Simulation summary

Within r2SCAN, Ti4NbN4 (No. 87) is found to have a titanium 3d occupation number per atom of 2.6, a DOS-weighted average of E − E_F over occupied Ti 3d states of -3.35 eV, a niobium 4d occupation number per atom of 3.8, a DOS-weighted average of E − E_F over occupied Nb 4d states of -2.79 eV, a nitrogen 2p occupation number per atom of 4.2 and a DOS-weighted average of E − E_F over occupied N 2p states of -5.52 eV.